PBEsol ΔSCF on r²SCAN+rVV10 geometries run on ZrO2(-111) (monoclinic, hydroxylated, bridging OH at 4.5 nm⁻²), C atom (bonded to 3 H and N; one of 4 alike) of intact adsorbed SiMe2(NMe2)2, adsorbed at an areal density of 0.75/nm² (remark: its lab check passed, but had no case like this; a bond of the surface opens) finished: binding energy Eb of the carbon 1s level with respect to the vacuum level of the surface without adsorbates (calibrated to one measured line) = 290.38 eV
RPBE//r²SCAN+rVV10 run on InF3(01-12), reaction In(OCH3)* + 2 F* → In vacancy + InF2(OCH3)(g) at a top In atom (originally bonded to 6 F), 1.17 nm² cell (remark: not checked against measurements) finished: E_des(etch product) = 3.31 eV
r²SCAN+rVV10//rev-vdW-DF2 run on CH2NH2(ad) → CH2NH(ad) + H(ad) on β-Mo2N(001) (Mo/N-terminated) (remark: not checked against measurements; the program warned about an electronic state) finished: ΔE of reaction with adsorbates at infinite separation = -0.49 eV
optB88-vdW//rev-vdW-DF2 run on Al(Me-amd)(CH3)2 adsorbed on Al-terminated RuAl(100), Me-amd: N,N'-dimethylacetamidinate (remark: the same calculation in rev-vdW-DF2 missed its lab check) finished: adsorption energy E_ads (negative = bound) = -1.94 eV, formation energy ΔEf with respect to solid aluminum and gaseous CH4, NH3 and H2 = 2.36 eV
RPBE//rev-vdW-DF2 run on CO adsorbed on Si-terminated CoSi2(111) precovered with 2.7 Co per nm², 1.12 nm² cell (remark: the same calculation in rev-vdW-DF2 missed its lab check on clean surfaces; the program warned about an electronic state) finished: adsorption energy E_ads (negative = bound) = -1.72 eV, adsorption energy difference from the bare surface (positive if weaker) = -0.56 eV
HSE06 run on hydrogen interstitial (H_i) in a-In-Ga-Zn-O with In:Ga:Zn = 1:3:2, site-averaged, Fermi level at the conduction band minimum (n-type limit), ½H2 reference (remark: a learned potential made the glass; not checked against measurements) finished: E_form, charge state +1 = -0.32 eV, DFE in charge state -1 (hydride only in charge state -1) = 0.88 eV
RPBE on rescaled rev-vdW-DF2 geometries run on one F atom filling a monovacancy 3.6 Å beneath the Cu(100) surface (remark: the same calculation in rev-vdW-DF2 missed its lab check on pure metals) finished: formation energy of substitutional F on the Cu site relative to HF(g) − 1/2 H2(g) and Cu(s) = 2.16 eV, E_segr from a like site at 5.4 Å depth to this site (negative if exothermic) = 0.06 eV
PBEsol on rescaled r²SCAN geometries run on nickel silicide Ni2Si (Pnma), freestanding (001) thin film (t = 0.7 nm), 12-atomic-layer slab, both surfaces Ni-terminated, unrelaxed spacing of 0.64 Å to the subsurface Si layer, T = 300 K, transport along [100] (remark: not checked against measurements) finished: ballistic conductance per width G/W at -0.2 eV relative to the Fermi level = 6.44 G₀/nm, ballistic conductance per width G/W at -0.1 eV relative to the Fermi level = 6.85 G₀/nm, ballistic conductance per width G/W at +0.1 eV relative to the Fermi level = 6.23 G₀/nm, ballistic conductance per width G/W at +0.2 eV relative to the Fermi level = 6.73 G₀/nm
LDA run on wurtzite-type Al0.75Sc0.25N doped with calcium on 4.17% of the cation sites and oxygen on 4.17% of the anion sites, unstressed single-domain crystal, disorder represented by a single Al34Sc12Ca2N46O2 quasirandom cell (remark: not checked against measurements) finished: stiffness tensor element c11 = 309 GPa, stiffness tensor element c12 = 152 GPa, stiffness tensor element c13 = 133 GPa, stiffness tensor element c33 = 216 GPa, stiffness tensor element c44 = 98 GPa
RPBE//r²SCAN+rVV10 run on 4H-SiC(0001) with a monolayer of H (one on each outermost Si atom), etch step (*C)3SiH + F(g) → (*C)3Si• + HF(g) (F• taking H), periodic slab with a lateral area of 0.98 nm² (remark: not checked against measurements; on the hexagonally stacked one of this polytype's two terraces) finished: ΔE_rxn with reactants and products at infinite separation = -2.22 eV, ΔE_rxn from isolated reactants to adsorbed products (before desorption) = -2.29 eV, E_des of the gaseous product = 0.07 eV
LAK on r²SCAN geometries run on non-crystalline In–Ga–Zn oxide with [In]:[Ga]:[Zn] = 5:1:3, In atom (with a share of the trapped electrons; neighbours O at 2.10, 2.17, 2.18, 2.41 and 2.41 Å; nearest metal In at 3.04 Å; 2.58 Å from the defect) at an O vacancy holding one H (charge -1; as H on metal; the missing O was bonded to 3 In and 1 Zn; nearest metals In at 1.7 Å, Zn at 2.1 Å, In at 2.5 Å, In at 2.6 Å and In at 3.4 Å) (remark: such values missed their lab check, which had only other elements; a learned potential made the glass; it may ionize in a larger cell; metals trap two of the electrons, and in HSE06 such forms are almost never as stable as charge +1) finished: ¹¹⁵In NMR quadrupolar coupling parameter C_Q = -213 MHz, quadrupole asymmetry parameter η = 0.63
LAK on r²SCAN geometries run on non-crystalline In–Ga–Zn oxide with [In]:[Ga]:[Zn] = 1:1:2, In atom (neighbours O at 2.07, 2.07 and 2.12 Å; nearest metal Zn at 2.99 Å; 3.38 Å from the defect) with the most spin in its sphere at an O vacancy holding one H (charge 0; as H on metal; the missing O was bonded to 3 In and 1 Zn; nearest metals Zn at 1.9 Å, In at 2.2 Å, In at 2.8 Å, In at 3.4 Å and Zn at 3.8 Å) (remark: not checked against measurements; a learned potential made the glass; the isotropic part lacks core polarization; this form is never the stable one in HSE06) finished: A_iso(¹¹⁵In) = 4078 MHz, smallest-magnitude eigenvalue of the In-115 hyperfine matrix = 3978 MHz, principal hyperfine parameter Aii of ¹¹⁵In (second largest in magnitude) = 3984 MHz, principal value of A(¹¹⁵In) with the largest magnitude = 4271 MHz
RPBE//r²SCAN+rVV10 run on amorphous HfF4, reaction Hf* + 4 F* + SiCl4(g) → Hf vacancy + HfF3Cl(g) + SiFCl3(g) at a top Hf atom (originally bonded to 6 F), 1.39 nm² cell (remark: r2SCAN+rVV10 missed its lab check on which materials etch; one site of one small amorphous model) finished: net reaction energy per atom removed = 0.46 eV
ωB97M-V/SMD//B3LYP-D4 run on Si nitride Si-N scission by H3PO4 (Si(NH2)F2-NH2 cluster, aqueous phase), associative pathway, 3 additional explicit waters, etchant concentration 1 mol/L (remark: this method missed its lab check) finished: relative electronic energy of the pre-reactive complex (separated reactants set to zero) = -41.9 kJ/mol, electronic energy of the first transition state (Si–O bond formation with hydrogen transfer) with respect to the isolated reactants = -23.6 kJ/mol, ΔE_elec of the first intermediate (adduct) vs. separated reactants = -48.6 kJ/mol, electronic energy of the hydrogen-transfer transition state (TS2) referenced to the infinitely separated reactants = -45.0 kJ/mol, electronic energy of the second reaction intermediate (adduct) measured from the reactants at infinite separation = -111.8 kJ/mol, electronic energy of the adduct (third intermediate) referenced to the infinitely separated reactants = -109.4 kJ/mol
ωB97M-V/SMD//B3LYP-D4 run on Ge-H cleavage by H2O(l) in GeH3-H, +3 explicit H2O, pure H2O, direct, no adduct (remark: this method missed its lab check) finished: relative electronic energy of the pre-reactive complex (separated reactants set to zero) = -12.9 kJ/mol, electronic energy of the transition state relative to the separated reactants (Ge-O forms, Ge-H breaks and 4 H transfers) = 155.4 kJ/mol, electronic energy of the post-reactive complex measured from the reactants at infinite separation = 5.9 kJ/mol
ωB97M-V//ωB97X-D3(BJ) run on ligand redistribution RhF6(g) + AlCl3(g) → RhClF5(g) + AlCl2F(g) finished: quantum tunnelling correction factor at 100 °C from the Eckart model for the highest transition state = 1, quantum tunnelling correction factor at 200 °C from the Eckart model for the highest transition state = 1, quantum tunnelling correction factor at 300 °C from the Eckart model for the highest transition state = 1, quantum tunnelling correction factor at 400 °C from the Eckart model for the highest transition state = 1